Crystal; Space group; System; Method; Remark; Result
intermetallic Mg6ZnAl; C2/m, #12; Sn atom occupying a Zn lattice site, 1 in 4; SG4; doubtful; energy of substitution -0.3 eV
intermetallic TiMo5Al2; R-3m, #166; -; HISS; -; density of states N(E) averaged over approximately E_F ± 0.4 eV 0.850 states/eV per atom
intermetallic Pd3Ag13; Amm2, #38; Au atom occupying an Ag lattice site (site 4 of 7), 1 in 26; HSE; -; density of states N(E) averaged over approximately E_F ± 0.4 eV 0.207 states/eV per atom
intermetallic Co2PtNiCu4; P3m1, #156; -; GGA-PBEsol; -; "density of states N(E) averaged over approximately E_F ± 0.2 eV 0.914 states/eV per atom; spin polarization near the Fermi level -50.48 %; Hill shear modulus 77.25 GPa; Young's modulus E in the Hill approximation 205.6 GPa; elastic stiffness c11 349.6 GPa; elastic stiffness c12 167.0 GPa"
CaCu3Si4O12; Im-3, #204; -; PBEsol+U; -; maximum atom-resolved spin moment 0.694 μ_B
palladium telluride Pd3Te2; Cmcm, #63; (1 1 0) slab, 7.4 Å film; r²SCAN; -; "mean distance to the closest neighbouring atom 2.615 Å; slab thickness d between the centres of the outermost atoms 6.114 Å; minimum atomic pair distance r_min 2.562 Å"
D022 NbPd3; I4/mmm, #139; Na atom occupying a Pd lattice site (site 1 of 2), 1 in 27; PET-OMat-S (machine-learned potential); -; energy of substitution 2.1 eV
intermetallic Ta3W2Mo; P3m1, #156; -; HSE; doubtful: it includes the strain energy of another functional's geometry; formation enthalpy -0.1 eV/atom